Calculated properties

## rhombohedral niobium molybdenum nitride (NbMoN2) (R-3m, no. 166), in the ZrMoN2 lattice
PBE results
mean distance to the nearest neighbour: 2.230 Å
mean distance from the Nb site to its 6 nearest neighbours: 2.229 Å